Compound	Method	Remark	Result
one Ti atom on free-standing pristine monolayer h-BN, at 2% biaxial tension	r2SCAN+rVV10	not checked against measurements; assumes that the spin changes freely	out-of-plane migration barrier through the layer from the landing site 4.90 eV
Ti single atom + V_S(top) + V_S(bottom), same column, in free-standing 1H-WS2 monolayer	HSE06+rVV10 on r2SCAN+rVV10 geometries	not checked against measurements	out-of-plane migration barrier through the layer from the landing site 4.26 eV
isolated C atom on unsupported monolayer WS2 (1H phase) with one upper-surface S vacancy	rev-vdW-DF2 on r2SCAN+rVV10 geometries	r2SCAN+rVV10 missed the one such barrier measured; bonds of the sheet break open; only between two bound sites, not for getting free; partly strain, at r2SCAN+rVV10's lattice constant	barrier to pass through the sheet from where it lands (from above) 5.04 eV; barrier to pass through the sheet from where it lands (from below) 0.93 eV
single Bi atom on freestanding pristine monolayer 1T-PtSe2	RPBE on r2SCAN+rVV10 geometries	not checked against measurements	out-of-plane migration barrier through the layer from the landing site 2.42 eV